At the r²SCAN-L level, Zr₃Hf₂C₂N₃ (Cm, #8) shows a density of states within about 0.4 eV of the Fermi energy of 0.236 states/eV per atom.

According to PBEsol, Cu₂FeSc₈ (C2/m, #12) has a density of states within about 0.4 eV of the Fermi energy of 0.844 states/eV per atom.

According to r²SCAN+SOC, the point defect In_Nb in Au₂Nb (P6/mmm, #191) (1/9 substitution) has a density of states within about 0.4 eV of the Fermi energy of 0.432 states/eV per atom.

According to BEEF-vdW, the point defect Al_Co in CoHfSi (Pnma, #62) (1/8 substitution) has a density of states within about 0.4 eV of the Fermi energy of 0.663 states/eV per atom.

According to HSE12, a neutral O interstitial in Ca2La4As3N2 (I4/mmm) (33-atom cell) has a density of states within about 0.4 eV of the Fermi energy of 0.117 states/eV per atom.

At the r2SCAN level, a neutral V-on-Ru antisite in V2MoRu (P4/mmm) (32-atom cell) shows a density of states within about 0.4 eV of the Fermi energy of 0.576 states/eV per atom.

At the PBEsol level, a neutral Cl vacancy (site 1 of 2) in Na2AgPbCl6 (R3) (30-atom cell) shows a density of states within about 0.4 eV of the Fermi energy of 0.236 states/eV per atom.

According to LDA, BiInTi₆ (Pm3̄, #200) has a density of states within about 0.4 eV of the Fermi energy of 1.533 states/eV per atom.